Calculated properties

At the HSE06 ΔSCF on r²SCAN+rVV10 geometries level, a surface Hf atom (bonded to 6 O, and to O of the adsorbate; 3.0 Å below the adsorbate-free surface's top heavy atom) beside intact adsorbed SO2 on amorphous HfO2 with 6.7 OH per nm² (coverage 0.84 per nm²) (remark: its lab check passed, but had no case like this; one small patch, and a learned potential made the glass; its calibration, in a metal, may not carry over; less sure for a transition metal in a compound) shows an E<sub>B</sub>(Hf 4f7/2) (adsorbate-free surface E<sub>vac</sub> = 0, calibrated to one experimental line) of 20.93 eV.